DFT results

We ran RPBE on VMoSi4 [Cmmm] and found that its electronic density of states near the Fermi level (within about 0.2 eV) is 0.359 states/eV per atom.
We ran rev-vdW-DF2 on ordered GeS0.5Se0.5 [Pmn21] (-0.8% (010) biaxial strain) and found that its conduction-band effective mass is 0.29 m_e.
When LuZrPtAu3 [Cm] is calculated with PET-MAD-S 1.6 (machine-learned potential), the volume is 19 A^3/atom.
We ran PET-OMat-S (machine-learned potential) on Ti2ZrCN2 [P3m1] (uniaxial strain ∥ [1-100]: +1%) and found that its total energy per atom referenced to zero strain is 1.268 meV per atom and its σ (uniaxial, tension positive) is 3.729 GPa.
When NaMoO2 [R-3m] (-0.75% (11-20) biaxial strain) is calculated with LDA, the electronic density of states near the Fermi level (within about 0.2 eV) is 0.261 states/eV per atom and the average v_F is 6.373 10⁵ m/s.
When InSb3Se3Te3 [Cm] is calculated with optB88-vdW, the volume is 31 A^3/atom.
When BAl3Sb4 [Pmm2] (at 4.5 GPa) is calculated with r2SCAN, the electronic density of states near the Fermi level (within about 0.2 eV) is 0.331 states/eV per atom.
When RbKS3 [Cmc21] (uniaxial strain ∥ [001]: -1.5%) is calculated with GLLB-SC, the theoretical VBM–CBM gap is 2.8 eV.
When ordered Sn0.5Si0.5C [Pmm2] is calculated with PBEsol (remark: doubtful: it includes the strain energy of another functional's geometry), the E_f is 0.7 eV atom⁻¹.
We ran PBE on Hf3Ta2Nb2N7 [R3m] and found that its volume is 11 A^3/atom.
When Sr2TiGeO6 [Fm-3m] is calculated with revPBE, the theoretical VBM–CBM gap is 2.7 eV.
When Y2CrB6C4 [Pbam] is calculated with PBE, the net magnetic moment μ is 0.0 μ_B/atom.
When ordered In0.4Al0.6As [R3m] is calculated with r2SCAN+D3(BJ), the conduction-band effective mass is 0.09 m_e.
We ran PBE+D3(BJ) on TaReSSe3 [P3m1] and found that its ρ is 9.027 g/cc, its nearest-neighbor distance averaged over all atoms is 2.510 Å, its unit cell dimension a is 3.343 Å, its length of lattice vector c is 12.09 Å and its average distance from the Re site to its 6 nearest neighbors is 2.516 Å.
We ran r2SCAN on ordered Cd0.8Zn0.2Se [I-4m2] (uniaxial strain ∥ [001]: +1.6%) and found that its hole eff. mass (directional harmonic avg.) is 0.238 m_e, its total energy per atom referenced to zero strain is 0.676 meV per atom and its σ (uniaxial, tension positive) is 0.511 GPa.
We ran PBE on Zr2Fe3In3Sn [P63/mcm] and found that its volume is 19 A^3/atom.